Computed values

Crystal; Space group; System; Method; Remark; Result; measured
In₂HfO₅; -; (001)-oriented film, around 11 Å in thickness, indices relative to the ordered structure's axes, outermost In exchanged for Sc; TASK; -; electron affinity 0.73 eV; -
Ba₂SrS₃; #164; Ca_{Ba} defect, 1/18 substitution; DSH; -; "theoretical widest gap in the density of states around E_F 4.056 eV; theoretical electronic gap between occupied and empty levels 4.056 eV"; -
Ba₂PdCuP₂; #187; (11-20) slab, film thickness 4.2 Å; DFT (r2SCAN); -; E_surf 0.76 J/m^2; -
TiTa₂C₂; #15; B_{C} defect, 1/12 substitution; r2SCAN+D3(BJ)-ATM; -; average DOS within approximately ±0.4 eV of the Fermi level 0.475 states/eV per atom; -
SnSi₈C; #8; neutral V_{Si} defect (site 7 of 8), 30-atom supercell, referenced to the pure elements; mBEEF; doubtful: it includes the strain energy of another functional's geometry; ΔE_f 1.10 eV; -
ordered Sn₀.₄₃₇₅Si₀.₅₆₂₅; #8; neutral V_{Sn} defect (site 5 of 7), 48-atom simulation cell, Si-rich chemical potentials; SOGGA11; doubtful: it includes the strain energy of another functional's geometry; ΔE_f 0.38 eV; -
HfTaAg; #129; -; PET-OMat-S (machine-learned potential); -; cell volume per atom 19.1 Å³ per atom; -
calcium diiodide; #166; Te_{I} defect, 1/24 substitution; DFT-LDA; -; "theoretical widest gap in the density of states around E_F 2.700 eV; theoretical electronic gap between occupied and empty levels 0.224 eV"; undoped CaI2 (P-3m1): band gap = 6.0 eV
tetragonal Mo5Si3; I4/mcm; Sb substituting for Si (next to 8 Mo and 2 Si), 1 in 18; DFT-LDA; -; average DOS within approximately ±0.4 eV of the Fermi level 0.667 states/eV per atom; -
RbKMg₂Bi₂; #99; neutral V_{Rb} defect, 24-atom supercell, referenced to the pure elements; DFT-LDA; doubtful: it includes the strain energy of another functional's geometry; ΔE_f 1.99 eV; -
PdZn₅; #189; (10-10) slab, film thickness 12.2 Å; DFT (r2SCAN); -; average DOS within approximately ±0.2 eV of the Fermi level 0.203 states/eV per atom; -
Mg₂LaPt₂; #123; -; hybrid DFT (HSE06); -; average DOS within approximately ±0.4 eV of the Fermi level 0.424 states/eV per atom; -